surface pair a-Si3N4 (NH2 at 4.3 nm⁻², NH at 4.3 nm⁻²) versus a-SiO2 (OH at 4.1 nm⁻²), initial uptake of bis(cyclopentadienyl)dihydridomolybdenum with no inhibitor, at 10 Pa precursor / transition-state theory on rev-vdW-DF2//r²SCAN+rVV10 (no better than guessing on published processes) (remark: this method missed its lab check on sticking probabilities; first steps on ideal surfaces, not a film's selectivity; one patch of a glass that a learned potential made; the limits are for a further step that takes 1 s or no time; the slab has a lower form; this approach missed its lab check on selectivity; uptake on SiO2 may be too high) / lower limit of lg(r_Si3N4/r_SiO2) at 150 °C: -16.8 / lower limit of lg(r_Si3N4/r_SiO2) at 250 °C: -13.8 / upper limit of lg(R_Si3N4/R_SiO2) at T = 150 °C: -13.8 / upper limit of lg(R_Si3N4/R_SiO2) at T = 250 °C: -11.4